{"compound": "single Ru adatom on a bilayer of Ag adopting the in-plane lattice of Ru(0001)", "method": "transition-state theory on PBEsol", "remark": "not checked against measurements; the adatom is metastable, as it's lower once it enters or rearranges the surface; the added element's arrangement is assumed; the prefactor is assumed, and may be tenfold off", "rate per path of exchange with a surface atom (25 °C) [s⁻¹]": 64, "rate per path of exchange with a surface atom (100 °C) [s⁻¹]": 13000, "rate per path of exchange with a surface atom (250 °C) [s⁻¹]": 6e+06, "rate per path of exchange with a surface atom (400 °C) [s⁻¹]": 1.9e+08}
{"compound": "single Cu adatom on W(110) with Pt in a quarter of its top layer", "method": "transition-state theory on PBEsol with r²SCAN+rVV10's prefactor", "remark": "not checked against measurements; the added element's arrangement is assumed; the prefactor is assumed, and may be tenfold off", "rate per path of exchange with a surface atom (25 °C) [s⁻¹]": 7.0, "rate per path of exchange with a surface atom (100 °C) [s⁻¹]": 1400, "rate per path of exchange with a surface atom (250 °C) [s⁻¹]": 550000, "rate per path of exchange with a surface atom (400 °C) [s⁻¹]": 1.5e+07}
{"compound": "isolated Mo adatom on Mo-doped Cu(100) (25% substitution in the first layer)", "method": "transition-state theory on PBEsol", "remark": "not checked against measurements; a lower route may have been missed; the added element's arrangement is assumed; the prefactor is assumed, and may be tenfold off", "rate per path of exchange with a surface atom (25 °C) [s⁻¹]": 4.7e+07, "rate per path of exchange with a surface atom (100 °C) [s⁻¹]": 5e+08, "rate per path of exchange with a surface atom (250 °C) [s⁻¹]": 7.5e+09, "rate per path of exchange with a surface atom (400 °C) [s⁻¹]": 3.4e+10}
{"compound": "single Ru adatom on Co(0001) with Pd in a quarter of its top layer", "method": "transition-state theory on r²SCAN+rVV10 with RPBE's prefactor", "remark": "not checked against measurements; the added element's arrangement is assumed; the prefactor is assumed, and may be tenfold off", "rate per path of exchange with a surface atom (25 °C) [s⁻¹]": 7.4e-13, "rate per path of exchange with a surface atom (100 °C) [s⁻¹]": 7.4e-08, "rate per path of exchange with a surface atom (250 °C) [s⁻¹]": 0.037, "rate per path of exchange with a surface atom (400 °C) [s⁻¹]": 54}
{"compound": "single Ru adatom on a coherently strained Ag bilayer on a substrate of Mo(110)", "method": "transition-state theory on r²SCAN+rVV10", "remark": "not checked against measurements; the added element's arrangement is assumed; the prefactor is assumed, and may be tenfold off", "rate per path of exchange with a surface atom (25 °C) [s⁻¹]": 1.2, "rate per path of exchange with a surface atom (100 °C) [s⁻¹]": 370, "rate per path of exchange with a surface atom (250 °C) [s⁻¹]": 260000, "rate per path of exchange with a surface atom (400 °C) [s⁻¹]": 9.9e+06}
{"compound": "a single Cu adatom on Rh(110)", "method": "transition-state theory on r²SCAN+rVV10 with PBEsol's prefactor", "remark": "this method missed its lab check on barriers; the slab's magnetism may be an artefact; the prefactor is assumed, and may be tenfold off", "rate per path of exchange with a surface atom (25 °C) [s⁻¹]": 0.0038, "rate per path of exchange with a surface atom (100 °C) [s⁻¹]": 3.7, "rate per path of exchange with a surface atom (250 °C) [s⁻¹]": 9100, "rate per path of exchange with a surface atom (400 °C) [s⁻¹]": 690000}
{"compound": "single Mo adatom on Ta(110) with Zn in a quarter of its top layer", "method": "transition-state theory on RPBE with r²SCAN+rVV10's prefactor", "remark": "not checked against measurements; the added element's arrangement is assumed; the prefactor is assumed, and may be tenfold off", "rate per path of exchange with a surface atom (25 °C) [s⁻¹]": 0.051, "rate per path of exchange with a surface atom (100 °C) [s⁻¹]": 35, "rate per path of exchange with a surface atom (250 °C) [s⁻¹]": 61000, "rate per path of exchange with a surface atom (400 °C) [s⁻¹]": 3.8e+06}
{"compound": "Mo/Ag(100) (single adatom)", "method": "transition-state theory on RPBE with r²SCAN+rVV10's prefactor", "remark": "the same calculation in r2SCAN+rVV10 missed its lab check on barriers; the prefactor is assumed, and may be tenfold off", "rate per path of exchange with a surface atom (25 °C) [s⁻¹]": 190000, "rate per path of exchange with a surface atom (100 °C) [s⁻¹]": 5.2e+06, "rate per path of exchange with a surface atom (250 °C) [s⁻¹]": 2.3e+08, "rate per path of exchange with a surface atom (400 °C) [s⁻¹]": 1.8e+09}
{"compound": "Cu/Pd(100) (single adatom)", "method": "transition-state theory on PBEsol", "remark": "the same calculation in r2SCAN+rVV10 missed its lab check on barriers; the prefactor is assumed, and may be tenfold off", "rate per path of exchange with a surface atom (25 °C) [s⁻¹]": 0.00099, "rate per path of exchange with a surface atom (100 °C) [s⁻¹]": 1.3, "rate per path of exchange with a surface atom (250 °C) [s⁻¹]": 5000, "rate per path of exchange with a surface atom (400 °C) [s⁻¹]": 480000}
{"compound": "Ni/Al(111) (single adatom)", "method": "transition-state theory on r²SCAN+rVV10", "remark": "this method missed its lab check on barriers; the prefactor is assumed, and may be tenfold off", "rate per path of exchange with a surface atom (25 °C) [s⁻¹]": 4.1e+06, "rate per path of exchange with a surface atom (100 °C) [s⁻¹]": 6.2e+07, "rate per path of exchange with a surface atom (250 °C) [s⁻¹]": 1.4e+09, "rate per path of exchange with a surface atom (400 °C) [s⁻¹]": 7.6e+09}
{"compound": "single Ru adatom on a coherently strained Cu bilayer on a substrate of Ir(111)", "method": "transition-state theory on r²SCAN+rVV10", "remark": "not checked against measurements; the adatom is metastable, as it's lower once it enters or rearranges the surface; it's partly embedded in the top layer; the added element's arrangement is assumed; the prefactor is assumed, and may be tenfold off", "rate per path of exchange with a surface atom (25 °C) [s⁻¹]": 1.4e+09, "rate per path of exchange with a surface atom (100 °C) [s⁻¹]": 7.2e+09, "rate per path of exchange with a surface atom (250 °C) [s⁻¹]": 4.6e+10, "rate per path of exchange with a surface atom (400 °C) [s⁻¹]": 1.3e+11}
{"compound": "Ru/Mg(0001) (single adatom)", "method": "transition-state theory on RPBE with r²SCAN+rVV10's prefactor", "remark": "the same calculation in r2SCAN+rVV10 missed its lab check on barriers; the adatom is metastable, as it's lower once it enters or rearranges the surface; functionals disagree on its spin; the prefactor is assumed, and may be tenfold off; only a scale, as the barrier is under 3 kT", "rate per path of exchange with a surface atom (250 °C) [s⁻¹]": 2.8e+11, "rate per path of exchange with a surface atom (400 °C) [s⁻¹]": 4.5e+11}